Calculations on parallel bilayer HfSe2 with AbC BcA stacking (stacking sequence read from the bottom up, capital letters denote anions) with DFT (LDA) (remark: not checked against measurements; rough, as the gap is nearly or fully closed) yield a valence band edge referenced to the upper vacuum level of -5.517 eV and a CBM vs. vacuum (top surface) of -5.388 eV.

With r2SCAN+rVV10, we obtain for the PtSe2/Ga2S3 heterobilayer with polar α-In2Se3-type Ga2S3 (1×1 on 1×1 unit cells, mismatch taken up by the polar layer, its dipole directed away from PtSe2, which is on the side with sixfold coordination) (remark: not checked against measurements) an E_VBM relative to the top-surface vacuum level, at k = Γ + 0.34(K − Γ) of -5.958 eV, a fraction of the VBM probability density in layer 1 from the bottom of 10 %, a fraction of the VBM probability density in layer 2 from the bottom of 90 %, a CBM at Γ vs. vacuum (top surface) of -5.271 eV, a CBM weight on layer 1 from the bottom of 96 % and a CBM weight on layer 2 from the bottom of 4 %.

Calculations on a 5-layer stack of MoS2 in AbA CaC AbA CaC AcA stacking (sites lettered from the bottom, anions in capitals) with r2SCAN+rVV10 (remark: not checked against measurements) yield an E_v(Γ) vs. top-surface vacuum level of -5.489 eV, a fraction of the VBM probability density in layer 1 from the bottom of 6 %, a fraction of the VBM probability density in layer 2 from the bottom of 27 %, a fraction of the VBM probability density in layer 3 from the bottom of 42 %, a fraction of the VBM probability density in layer 4 from the bottom of 21 % and a fraction of the VBM probability density in layer 5 from the bottom of 3 %.

With optB86b-vdW, we obtain for a bilayer of GaSe-type Ga2SSe (Se-Ga-Ga-S from the bottom) on H-MoTe2 in AbA CbbC stacking (sites lettered from the bottom, anions in capitals, strained to a common lattice) (remark: not checked against measurements) a valence band edge referenced to the upper vacuum level of -5.342 eV and a CBM vs. vacuum (top surface) of -4.370 eV.